DFT results

Formula  Symmetry  Case  Method  Surface formation energy [J m⁻²]
YNbO4  P2/c  (001) surface, 8.0 Å film  DFT (PBE)  0.8